At the r²SCAN level, interstitial H in CrMnFeAl3Si3 [C2/m] shows a relaxation volume of one H interstitial of 3.9 Å3 and a H-induced change in net cell magnetic moment (one atom added) of 1 Bohr magnetons. At the r²SCAN+rVV10 level, an interstitial H atom (H(i)) in Mo3NaTe3 [P63/m] shows a relaxation volume of one H interstitial of 2.7 Å3 and a H-induced change in net cell magnetic moment (one atom added) of 0.00 Bohr magnetons. At the r²SCAN level, an interstitial H atom (H(i)) in GaN2Ta [P63/mmc] shows a relaxation volume of one H interstitial of 48.4 Å3 and a H-induced change in net cell magnetic moment (one atom added) of 0.00 Bohr magnetons. According to GGA-PBEsol, an interstitial H atom (H(i)) in AuHfIn [F-43m] has a relaxation volume of one H interstitial of 2.3 Å3 and a H-induced change in net cell magnetic moment (one atom added) of 0.00 Bohr magnetons. At the r²SCAN+rVV10 level, an interstitial H atom (H(i)) in As4Ga2SnZn [I-4] shows a relaxation volume of one H interstitial of 16.8 Å3 and a H-induced change in net cell magnetic moment (one atom added) of 0.00 Bohr magnetons. According to r²SCAN, an interstitial H atom (H(i)) in cubic NiP2 (remark: in a cell of 12 atoms) has a relaxation volume of one H interstitial of 6.9 Å3. According to r²SCAN, an interstitial H atom (H(i)) in rock salt NSc has a relaxation volume of one H interstitial of 2.6 Å3 and a H-induced change in net cell magnetic moment (one atom added) of 0.00 Bohr magnetons. According to r²SCAN+rVV10, an interstitial H atom (H(i)) in In4PbTe3 [I4/mcm] (remark: in a cell of 16 atoms) has a relaxation volume of one H interstitial of 23.9 Å3.